1. RhRuTiTl (F4̄3m): LDA lowest ω_opt(Γ) (< 0 if imaginary) 182.7 cm^-1
2. AsC₂GaNb₄ (P6̄m2): PET-OMAD-S (machine-learned potential) lowest ω_opt(Γ) (< 0 if imaginary) 94.58 cm^-1
3. Ti6Cd2C (Fm-3m): MACE-MPA-0 (machine-learned potential) lowest ω_opt(Γ) (< 0 if imaginary) 97.85 cm^-1
4. AlAsB₃Sb₃ (Pmm2): PBEsol lowest ω_opt(Γ) (< 0 if imaginary) 53.68 cm^-1
5. AgCaPdSn₂ (I4̄m2): PET-OMat-S (machine-learned potential) lowest ω_opt(Γ) (< 0 if imaginary) 18.11 cm^-1
6. C₆HfMo₂Nb₄Zr (Pm): PET-OMat-S (machine-learned potential) lowest ω_opt(Γ) (< 0 if imaginary) 75.11 cm^-1
7. C4HClN2S2 (P21/c), at 0.5 GPa: rVV10 lowest ω_opt(Γ) (< 0 if imaginary) 32.54 cm^-1
8. Se₂SnTe₂Ti (P2/m): rVV10 lowest ω_opt(Γ) (< 0 if imaginary) 40.11 cm^-1